Calculated properties

[optB88-vdW] rhombohedral Li3Ga2 in R-3m, No. 166: average DOS within approximately ±0.4 eV of the Fermi level = 0.186 states/eV per atom
[r²SCAN] cubic Li2LaAl in Fm-3m, No. 225, neutral missing Li atom (VLi), 32-atom cell: average DOS within approximately ±0.4 eV of the Fermi level = 0.433 states/eV per atom
[rev-vdW-DF2] NbSnS3Se in P3m1, Cl substituting for S (site 1 of 3), 16.7% Cl: average DOS within approximately ±0.4 eV of the Fermi level = 0.419 states/eV per atom
[LDA] tetragonal TaTiPN in I-4m2, No. 119: average DOS within approximately ±0.4 eV of the Fermi level = 0.633 states/eV per atom